DFT-r2SCAN gives CaZn9O10 (calcium zinc oxide) (space group Cm) a net moment of 0.0 μB/atom. RPBE gives CsGeF3 (space group R3m) (compare: mixture) a band gap in RPBE of 4.35 eV.